First-principles data

H8AsPF2 [Cm, #8] was studied in r2SCAN+D3(BJ)-ATM (remark: doubtful: it includes the strain energy of another functional's geometry), where its ΔE_mix vs. P63mc H4PF and P63mc H4AsF equals 0.133 meV/atom.